{"formula": "freestanding polar orthorhombic (Pmn2_1) HfO2 (101) slab with 6 cation layers", "case": "indexed on a 3.4 × 5.1 × 3.8 Å cell, 1×2 cell, with 1 × (O²⁻ added on the positive face and O²⁻ taken off on the negative face) per 52 Å² cell", "xc": "PBEsol on r2SCAN+rVV10 geometries", "remark": "not checked against measurements; includes the effect of the field from its faces' net charge; it may have no barrier to the lower form; only metastable", "surface excess energy per unit area relative to the parent crystal, averaged over both sides [J/m²]": 1.800, "E − E(bulk monoclinic P21/c) [meV per cation]": 604.4}
{"formula": "vacuum-separated Hf0.5Zr0.5O2 (001) slab containing 6 cation planes and constructed from the non-centrosymmetric orthorhombic structure (space group Pca2_1)", "case": "3 OH⁻ attached to the positive polar surface and 3 H⁺ to the negative one per 53 Å², 1×2 in-plane supercell, polar c axis, Hf planes alternating with Zr planes", "xc": "r2SCAN+rVV10", "remark": "not checked against measurements; includes the effect of the field from its faces' net charge", "slab energy in excess of the bulk crystal and free H2O at 0 K, divided by the total area of both surfaces [J/m²]": 0.992, "energy above the monoclinic bulk (space group P21/c), with H2O referenced to the free molecule at 0 K [meV per cation]": 312.2}
{"formula": "free-standing θ-Al2O3(010) slab (C2/m) with 3 cation layers", "case": "pristine surface, indexed using lattice parameters 11.8, 2.9 and 5.6 Å", "xc": "PBEsol on r2SCAN+rVV10 geometries", "remark": "not checked against measurements; the film left that phase as it relaxed, and what it became depends on the search", "surface excess energy per unit area relative to the parent crystal, averaged over both sides [J/m²]": 1.272, "energy relative to the bulk α (corundum, R-3c) phase [meV per cation]": 942.1, "magnitude of the vacuum-level step across the film [eV]": 0.00}
{"formula": "freestanding AlN thin film with (0001) orientation and 6 cation layers derived from the wurtzite structure (P63mc)", "case": "2×2 supercell, 2 F⁻ adsorbed on the positive surface and as many H⁺ on the negative surface per 33 Å² cell", "xc": "r2SCAN on r2SCAN+rVV10 geometries", "remark": "not checked against measurements; includes the effect of the field from its faces' net charge", "slab energy in excess of the bulk crystal and free HF at 0 K, divided by the total area of both surfaces [J/m²]": 0.788, "excess energy over bulk wurtzite (space group P63mc) and isolated HF at 0 K [meV per cation]": 136.6, "E_ads per charge pair put on the faces of the bare film by taking up HF (negative if favourable) [eV]": -6.329}